At the DFT-LDA level, SrAgAl6 (#123) shows a DOS within ~0.4 eV of E_F of 0.284 states/eV per atom. At the r²SCAN level, a neutral Ta-on-Ti antisite (site 3 of 3) in Ti3Ta4SiC4 (P3m1) (48-atom cell) shows a DOS within ~0.4 eV of E_F of 0.469 states/eV per atom. According to r²SCAN, Sn-site Co in zeta′-Au5Sn (substitution level 1/4) has a net spin magnetisation per cell of 2.067 μ_B and a largest single-site spin moment (m_max) of 2.099 μ_B. According to HSE12, a (0 1 0)-oriented CaAgSb surface (#62) (film 4.6 angstroms in thickness) (remark: doubtful: it includes the strain energy of another functional's geometry) has a surface energy σ of 0.74 J/m^2.